First-principles data

formula, case, functional, remark, result
"Si(100)-(2×1), with one NH2 and one H on each dimer, and every NH2 on the same side of the row", "band of the bend of NH bonded to two Si (mixed with the wag of NH2 bonded to Si; the lower in wavenumber of 2 such; one mode per cell) at the reacting site after the step N-H* + SiMe3(NMe2) → N-SiMe3* + HNMe2, 1.2 nm² cell", r²SCAN+rVV10, the product may have lower forms, harmonic vibrational frequency 540 cm^-1; harmonic wavenumber ν̃ of the deuterated analogue (D instead of H) 412 cm^-1
α-quartz silicon dioxide, "B_{i} center, charge +3, C2 symmetry, local vibrational mode: the 2nd highest of 4, in a phonon gap", RPBE at r²SCAN's lattice, "its lab check passed, but had no case like this", harmonic frequency 921 cm^-1